Computed values

At the r2SCAN meta-GGA level, Zn at the Σ13 (31-40)[0001] symmetric tilt grain boundary in hcp Ru (substituting for Ru 0.6 Å from the boundary plane, one solute atom per 0.83 nm²) (remark: this method missed its lab check) shows an E_seg relative to a substitutional site in bulk Ru (negative if bound) of -0.76 eV.

According to r2SCAN meta-GGA, W at the coincidence interface of Ru(0001) with Ti-terminated TiN(111) (substituting on the most open Ru site, one solute atom per 1.01 nm², matched at 16:13 surface cells, rotated by 13.9°, TiN strained by 0.3% and 0.3%) (remark: not checked against measurements; an idealized interface, with no sites tried inside the TiN) has an E_seg relative to a substitutional site in bulk Ru (negative if bound) of 0.31 eV.